DFT results

With MACE-MPA-0 (machine-learned potential), we obtain for cubic perovskite BaZrO3 a K_0 of 150 GPa.
With optB88-vdW, we obtain for hcp Ag (P63/mmc) (+2.4% biaxial strain in the (10-10) plane, other dimensions held) a lowest zone-center optical phonon frequency (negative if imaginary) of 56.90 cm⁻¹.
With PBE0, we obtain for Sr2InVO6 (Fm-3m) a calculated minimum vertical band gap of 3.924 eV.
Calculations on Zn4SSe2Te (Pm) with PBEsol yield an electron effective mass m* of 0.11 mₑ.
With PBE, we obtain for HfZrAlN3 (P3m1) a cell volume per atom of 11 Å³/atom.
With PBEsol, we obtain for TaNbO5 (I4mm) (pressure: 2 GPa) a volumetric change of -1.334 %.
With PET-OMat-S (machine-learned potential), we obtain for Bh-ordered CoPt a lowest zone-center optical phonon frequency (negative if imaginary) of 140.4 cm⁻¹.
Calculations on Cu2S (Pn-3m) with r²SCAN+D3(BJ) yield an electron effective mass m* of 0.23 mₑ.
Calculations on CoNiI4 (C2/m) (+1% biaxial strain in the (100) plane) with rev-vdW-DF2 yield a cell volume per atom of 28 Å³/atom.
Calculations on L11 PtCu (R-3m) (+1% biaxial strain in the (0001) plane, other dimensions held) with LDA (remark: doubtful) yield a DOS near E_F (about ±0.2 eV) of 0.424 states/eV per atom.
With HSE06@PBE, we obtain for Li2HfWO6 (R3) a calculated minimum vertical band gap of 4.947 eV.
With AM05, we obtain for Mn4InAlB4 (Cmmm) (spin-unpolarized) (remark: doubtful: it includes the strain energy of another functional's geometry) an energy relative to the FM-initialized state of 0.05 meV per Mn atom.